Calculated properties

compound	theory	remark	ΔH_298K for the reaction [kJ mol⁻¹]	reaction entropy at a temperature of 298 K and a pressure of 1 bar [J/(mol K)]
the gas-phase reaction FeCp2 + NH3 → FeCp(NH2) + CpH	PBE0-D3(BJ)	not checked against measurements	141.4	114
gas-phase reaction GeI4 + HF → GeFI3 + HI	PBE0-D3(BJ)	-	33.4	21